First-principles data

Task: estimate the DFT (r2SCAN) result for Co6 Si6 Y1 (P6/mmm).
Answer: wavelength of the dip in reflectivity 560 nm and reflectivity at the dip wavelength 32 %

Q: What does DFT (r2SCAN) give for Ca5 Mg6 Sr1 (Cmmm)?
A: The wavelength of the dip in reflectivity is 400 nm and the reflectivity at the dip wavelength is 53 %.

Task: estimate the DFT (r2SCAN) result for Al3 Ga4 Zn4 (P$\bar{1}$).
Answer: wavelength of the dip in reflectivity 650 nm and reflectivity at the dip wavelength 81 %

Task: estimate the r2SCAN+rVV10 result for Ba2 Ge1 Rh2 Si1 (P4mm).
Answer: wavelength of the dip in reflectivity 480 nm and reflectivity at the dip wavelength 30 %

Task: estimate the DFT (r2SCAN) result for Ca2 Ge4 Ni1 Zn3 (P$\bar{4}$m2).
Answer: wavelength of the dip in reflectivity 560 nm and reflectivity at the dip wavelength 47 %

Q: What does DFT (r2SCAN) give for TbTiGe (I4/mmm)?
A: The wavelength of the dip in reflectivity is 420 nm and the reflectivity at the dip wavelength is 39 %.

Q: What does DFT (r2SCAN) give for Ga6 Pd1 Ru5 (Immm)?
A: The wavelength of the dip in reflectivity is 670 nm and the reflectivity at the dip wavelength is 37 %.

Task: estimate the DFT (r2SCAN) result for Ca2 Ge3 In1 Pt4 (P$\bar{4}$m2).
Answer: wavelength of the dip in reflectivity 390 nm and reflectivity at the dip wavelength 31 %